Calculated properties

r²SCAN gives Ta2WN5 (20-3) in C2/m an electron work function of 4.2 eV.
r²SCAN gives La3O3(O2)2 in Cm (remark: the magnetic order is undecided) a largest atomic magnetic moment of 0.35 Bohr magnetons, a saturation magnetization of 0.07 T and an energy by which FM order is favored over the best competing order of 0.0 meV per magnetic atom.
r2SCAN+rVV10 gives Cs2Cd6S7 in P42nm a shear modulus G of 13 GPa and a Young's modulus of 36 GPa.
r2SCAN+rVV10 gives Li8Zn2As2Se3 in R-3m a total magnetic moment per atom of 0.0 Bohr magnetons per atom.
r²SCAN predicts that RePt6Ge in Fm-3m has a formation energy per atom of 0.0 eV/atom.
r²SCAN gives the dilute limit of Cu doping in Sc3Ti6N8 in P-31m a solution energy of Cu of 3.32 eV, a dissolution energy of copper at saturation of 3.40 eV, a relaxation volume of the Cu solute of 11.8 Å3 and a heat of solution at saturation minus that from the element of 0.07 eV.
HSE gives MgCr2Pt9 in Cmmm a calculated energy band gap of 0.0 eV.
r²SCAN predicts that Bi4Ru6O19 in P1 has a shear modulus G of 48 GPa and a Young's modulus of 121 GPa.